Calculated properties

the reaction BH3* → BH2* + H* on Mo(110) precovered with 2.7 N(CH3)2 per nm², 1.12 nm² cell; harmonic transition-state theory on RPBE//rev-vdW-DF2 (remark: any barrier to entering the layer is left out); log10 of the reactive sticking coefficient at 300 °C, neglecting site blocking by the layer: 0.0
I loss from adsorbed AlI3 to give AlI2* and I* on the Al/Sc termination of Al3Sc(111) after preadsorption of 4.3 N(CH3)2/nm², 1.16 nm² surface supercell; harmonic transition-state theory on RPBE//rev-vdW-DF2 (remark: the layer rearranges into a higher form than its reference, and a lower one may exist; any barrier to entering the layer is left out; may be too fast, as any rise to the separated fragments isn't counted); log10 of the reactive sticking coefficient at 300 °C, neglecting site blocking by the layer: -17.1
reaction RuCp2* → Ru(cyclo[CCHCHCHCH])(Cp)* + H* on Ru(0001) precovered with 3.8 CO per nm², 1.59 nm² surface supercell; harmonic transition-state theory on r2SCAN+rVV10//rev-vdW-DF2 (remark: the same calculation in rev-vdW-DF2 missed its lab check on clean surfaces' barriers; any barrier to entering the layer is left out; may be too fast, as any rise to the separated fragments isn't counted); log10 of the reactive sticking coefficient at 300 °C, neglecting site blocking by the layer: 0.0
reaction AlH3(N(CH3)3)* → AlH3* + N(CH3)3* on Al/Co-terminated CoAl(110) precovered with 6.6 Cl per nm², 0.91 nm² surface supercell; harmonic transition-state theory on r2SCAN+rVV10//rev-vdW-DF2 (remark: the same calculation in rev-vdW-DF2 missed its lab check on clean surfaces' barriers; no saddle was found on the path; the slab's lower magnetic state isn't used; may be too fast, as any rise to the separated fragments isn't counted); log10 of the reactive sticking coefficient at 300 °C, neglecting site blocking by the layer: 0.0
reaction Rh(MeCp)(chd)* → Rh(MeCp)* + chd* on Rh(211) precovered with 11.2 H per nm², 1.78 nm² cell, chd: 1,3-cyclohexadiene; harmonic transition-state theory on rev-vdW-DF2 (remark: this method missed its lab check on clean surfaces' barriers; DFT didn't follow the whole path; an earlier saddle may be higher; may be too fast, as any rise to the separated fragments isn't counted); log10 of the reactive sticking coefficient at 300 °C, neglecting site blocking by the layer: 0.0
SiH2I2* → SiHI2* + H* step on Si-terminated t-WSi2(112) at a CO precoverage of 9.6 nm⁻², 1.24 nm² surface supercell; harmonic transition-state theory on RPBE//rev-vdW-DF2 (remark: the layer has a lower arrangement that the search missed; the surface itself rearranges; counts from the reactant's rearranged layer; the search may have missed a lower arrangement of the layer; may include a further rebuilding of the surface; the layer is metastable; only an estimate, as no saddle converged); log10 of the reactive sticking coefficient at 300 °C, neglecting site blocking by the layer: -27.0
HCOOH* → HCO* + OH* on PF3-precovered Ir(111) (2.9 PF3/nm²), 1.03 nm² surface supercell; harmonic transition-state theory on RPBE//rev-vdW-DF2 (remark: any barrier to entering the layer is left out); log10 of the reactive sticking coefficient at 300 °C, neglecting site blocking by the layer: -12.0
reaction Co(EtCp)2* → Co(cyclo[C(CHCH3)CHCHCHCH])(EtCp)* + H* on Si-terminated CoSi2(111) precovered with 4.0 CH3 per nm², 1.49 nm² surface supercell; harmonic transition-state theory on RPBE//rev-vdW-DF2 (remark: any barrier to entering the layer is left out; may be too fast, as any rise to the separated fragments isn't counted); log10 of the reactive sticking coefficient at 300 °C, neglecting site blocking by the layer: -18.5